- IrZr (space group No. 63), (1 5 1) surface plane: r²SCAN E_surf 1.90 J/m2
- NiHf2 (space group No. 140), (1 0 0) surface plane, no spin: r²SCAN E_surf 2.14 J/m2
- PdAg2P2O7 (space group No. 15), (2 0 -1) surface plane: r²SCAN+rVV10 E_surf 0.72 J/m2
- SnAlCuS4 (space group No. 74), (0 1 1) surface plane: r²SCAN E_surf 0.54 J/m2
- cubic SrCsCl3 (space group No. 221), (2 1 0) surface plane: r²SCAN+rVV10 (remark: perhaps lowered by a distortion) E_surf 0.33 J/m2
- Au3CaSi (space group No. 129), (0 0 1) surface plane: r²SCAN E_surf 0.91 J/m2
- BeCaO2 (space group No. 152), (01-11) surface plane: r²SCAN E_surf 1.42 J/m2
- Ta6Mo5Fe (space group Immm), (001) surface: r²SCAN E_surf 2.83 J/m2
- Zr3Tc2Zn (space group P-3m1), (10-13) surface: r²SCAN E_surf 2.12 J/m2
- Rh3Mg2Si (space group No. 65), (1 1 0) surface plane: r²SCAN E_surf 2.00 J/m2
- MnCrSi2 (space group No. 4), (1 0 1) surface plane: r²SCAN E_surf 1.99 J/m2
- Al2CoMn (space group No. 139), (1 0 0) surface plane: r²SCAN E_surf 1.94 J/m2
- C6O3N6 (space group No. 176), (11-21) surface plane: r²SCAN+D4 E_surf 0.11 J/m2
- OsMn3V4 (space group No. 47), (1 1 0) surface plane: r²SCAN E_surf 2.65 J/m2
- cementite-type Fe3B, (2 1 0) surface plane: r²SCAN E_surf 2.86 J/m2
- Th2B2C3 (space group No. 58), (1 0 1) surface plane: r²SCAN E_surf 1.06 J/m2